First-principles data

formula  system  method  Wiberg bond order from Si to the ligand's phenolic O  lowest Wiberg bond order from Si to hydroxide  highest Wiberg bond order from Si to hydroxide
aqueous-phase [Si(C6H5O3)(OH)3]  tetrahedral, singlet, ligand bound by 1 phenolic O; ligand, in any protonation state: maltolate  ωB97M-V/SMD//B3LYP-D4 with no outer waters  0.66  0.74  0.75